Within HSE06 at r2SCAN's lattice, the B–vacancy complex (B(Ga)–V(N)) in wurtzite GaN (P6_3mc) (defect charge +1, point group C3v) is found to have a mean distance from B to 3 N neighbours (for the defect's B) of 1.529 Å.